BEEF-vdW on rescaled rev-vdW-DF2 geometries run on Ge in place of one Cu atom in the top plane of the Cu(110) surface (remark: the same calculation in rev-vdW-DF2 missed its lab check on pure metals) finished: substitution energy E_sub (Ge on the Cu site, elemental solid reference states) = -0.58 eV, ΔE_seg (this site minus the equivalent site at 3.7 Å depth) = -0.67 eV
r2SCAN on r2SCAN+rVV10 geometries run on freestanding (110)-oriented film of rocksalt MgO (Fm-3m, 10 cation layers thick), 2×2 cell, with 7 H2O taken up on each face per 50 Å² cell (remark: the same calculation in r2SCAN+rVV10 missed its lab check) finished: surface energy γ (mean of both faces, relative to the crystal and free H2O at 0 K) = -1.10 J/m², E_ads per H2O on the clean slab (negative if exothermic) = -1.600 eV
PBEsol on HSE06 geometries run on monoclinic HfO2, magnesium incorporated on the hafnium sublattice next to hydrogen in an interstitial position, charge 0, spin 1/2, about C1 symmetry, nucleus: Mg with 6 O at 2.04 to 2.31 Å and 1 H at 2.09 Å, part of the defect, 2.56 Å from the atom with the most spin (remark: this charge is never the stable one; the isotropic part lacks core polarization) finished: ²⁵Mg isotropic hyperfine coupling constant = 1.21 MHz, anisotropic ²⁵Mg hyperfine coupling constant b (A∥ = a + 2b) = -0.19 MHz
harmonic transition-state theory on optB88-vdW//rev-vdW-DF2 run on reaction Mo(CH2CHCH2)Cp(CO)2* → MoCp(CO)2* + CH2CHCH2* on Mo(110) precovered with 1.1 (Cp) per nm², 1.75 nm² cell (remark: the same calculation in rev-vdW-DF2 missed its lab check on clean surfaces' barriers; it may split as it lands; the saddle has no imaginary mode on a rigid slab; may be too fast, as any rise to the separated fragments isn't counted) finished: log10 of the forward rate coefficient in s⁻¹ at 200 °C = 12.2, log10 of the forward rate coefficient in s⁻¹ at 300 °C = 12.3, log10 of the forward rate coefficient in s⁻¹ at 400 °C = 12.4
CCSD(T)//ωB97X-D3(BJ) run on insertion GeCl4(g) + SiH2(g) → GeCl3SiH2Cl(g) finished: enthalpy of reaction at 298 K = -270.1 kJ mol⁻¹
transition-state theory on r2SCAN+rVV10 run on bare Ru(0001) surface, reaction Ru(tmm)(CO)3 → C7H5O3Ru* + H* (by C-H scission; Ru(tmm)(CO)3 = tricarbonyl(trimethylenemethane)ruthenium) at a full inhibitor layer of HCOOH (bound by HCOOH → CHO2* + ½ H2; 7.6 per nm²), 1.57 nm² cell, gas at 10 Pa (remark: not checked against measurements; a higher saddle may lie on the way; an unconfirmed saddle; assumes that the H is carried off; the inhibitors move aside, over an unknown barrier; with estimated vibrations) finished: common logarithm of the net per-site reaction rate in s⁻¹ at 150 °C, competition from other reactions ignored = -30.8, common logarithm of the net per-site reaction rate in s⁻¹ at 250 °C, competition from other reactions ignored = -25.2, common logarithm of the net per-site reaction rate in s⁻¹ at 350 °C, competition from other reactions ignored = -21.3
transition-state theory on ωB97M-V//r2SCAN+rVV10 run on amorphous WO3 with 4.1 OH/nm² (model of the native oxide on W), reaction O-[C3H9Si]* + HfCl4 → O-HfCl3* + [C3H9Si]Cl at a full inhibitor layer of (dimethylamino)trimethylsilane (bound by SiMe3(NMe2) + H* → SiC3H9* + C2H7N; 2.7 per nm²), 1.46 nm² cell, gas at 10 Pa (remark: not checked against measurements; from a constrained structure, not a true saddle; one patch of a glass that a learned potential made; with estimated vibrations) finished: common logarithm of the net per-site reaction rate in s⁻¹ at 150 °C, competition from other reactions ignored = -16.8, common logarithm of the net per-site reaction rate in s⁻¹ at 250 °C, competition from other reactions ignored = -13.8, common logarithm of the net per-site reaction rate in s⁻¹ at 350 °C, competition from other reactions ignored = -11.7
r2SCAN run on Σ9 (114)[1-10] symmetric tilt grain boundary in bcc V finished: shortest vanadium-vanadium distance = 2.19 Å